Simulation summary

MnHfAs2O8 in I-4m2, neutral As vacancy (site 2 of 2), 36-atom cell by r2SCAN (remark: not the ground state; doubtful) -> average outward movement of the atoms coordinating the defect site 0.434 Å, maximum host-atom displacement 0.763 Å
BeB2C2 in Pmmn, neutral Be-on-B antisite (site 3 of 3), 40-atom cell by r2SCAN -> average outward movement of the atoms coordinating the defect site 0.094 Å, maximum host-atom displacement 0.127 Å
Ga5In3Sb8 in Pmm2, neutral Ga-on-In antisite defect (site 3 of 3), 32-atom cell by r2SCAN -> average outward movement of the atoms coordinating the defect site -0.125 Å, maximum host-atom displacement 0.129 Å
Ni5PdSe8 in I-4m2, neutral Se monovacancy (next to 4 Ni), 28-atom cell by r2SCAN -> average outward movement of the atoms coordinating the defect site 0.262 Å, maximum host-atom displacement 0.658 Å
Ag2Ga2Se3Po in C2, neutral Se vacancy (site 1 of 2), 32-atom cell by HSE06 -> average outward movement of the atoms coordinating the defect site -0.694 Å, maximum host-atom displacement 1.072 Å
RhFe3Zr2 in P6_3/mmc, neutral Zr-on-Fe antisite defect, 36-atom cell by PBEsol (remark: doubtful) -> average outward movement of the atoms coordinating the defect site 0.087 Å, maximum host-atom displacement 0.112 Å
Mo4SSe2Te5 in Cm, neutral Mo vacancy (site 3 of 4), 24-atom cell by r²SCAN+rVV10 -> average outward movement of the atoms coordinating the defect site 0.019 Å, maximum host-atom displacement 0.469 Å
ZnMg4CdO6 in Cm, neutral Mg monovacancy (site 1 of 4), 36-atom cell by r2SCAN -> average outward movement of the atoms coordinating the defect site 0.264 Å, maximum host-atom displacement 0.505 Å
SnIn2SrO6 in R3, neutral In-on-Sn antisite defect, 40-atom cell by r2SCAN -> average outward movement of the atoms coordinating the defect site 0.078 Å, maximum host-atom displacement 0.110 Å
TiHf3C2N2 in C2/m, neutral Hf monovacancy (site 3 of 4), 48-atom cell by r2SCAN -> average outward movement of the atoms coordinating the defect site 0.135 Å, maximum host-atom displacement 0.157 Å
Bi5AuCa8 in I-4, neutral Ca-on-Bi antisite defect (site 2 of 2), 28-atom cell by r2SCAN -> average outward movement of the atoms coordinating the defect site 0.259 Å, maximum host-atom displacement 1.222 Å
In6N4PAs in P3m1, neutral As-on-In antisite (site 5 of 6), 36-atom cell by r2SCAN -> average outward movement of the atoms coordinating the defect site -0.034 Å, maximum host-atom displacement 0.255 Å
Tl3RbI4 in Cmmm, neutral Tl-on-Rb antisite defect, 32-atom cell by PBEsol -> average outward movement of the atoms coordinating the defect site -0.090 Å, maximum host-atom displacement 0.100 Å
RuLi3O4 in P2/c, neutral Li monovacancy (site 2 of 3), 32-atom cell by HSE06 -> average outward movement of the atoms coordinating the defect site 0.031 Å, maximum host-atom displacement 0.186 Å
Si8CGe7 in Pmm2, neutral Ge monovacancy (site 3 of 5), 32-atom cell by r2SCAN -> average outward movement of the atoms coordinating the defect site -0.247 Å, maximum host-atom displacement 0.426 Å
Si6CGe5 in P1, neutral C-on-Ge antisite (site 3 of 3), 36-atom cell by r2SCAN -> average outward movement of the atoms coordinating the defect site -0.343 Å, maximum host-atom displacement 0.365 Å